Simulation summary

At the GGA-PBEsol level, the manganese impurity in the Σ = 5 (001) twist grain boundary of bcc molybdenum (sitting substitutionally on Mo positions, solute excess counted as 2.01 solute atoms per nm²) (remark: the functionals differ on the solute's moment) shows a magnetic moment of the Mn impurity of 1.21 μB.